{"formula": "gas-phase reaction SnMe3(SiH3) → SnMe3 + SiH3", "xc": "a collision-limit estimate on ωB97M(2)//PBE0-D3(BJ)", "remark": "not checked against measurements", "upper bound on log10(k∞/s⁻¹) at 200 °C": -13.0, "upper bound on log10(k∞/s⁻¹) at 300 °C": -7.5, "upper bound on log10(k∞/s⁻¹) at 400 °C": -3.7}